Calculated properties

| formula | space group | theory | surface formation energy per unit area [J/m2] | E$_{vac}$ − E$_{VBM}$ for this surface [eV] |
|---|---|---|---|---|
| dipotassium tellurate (K$_{2}$TeO$_{4}$) | P2$_{1}$/c | r²SCAN+rVV10, for its lowest face | 0.46 | 4.03 |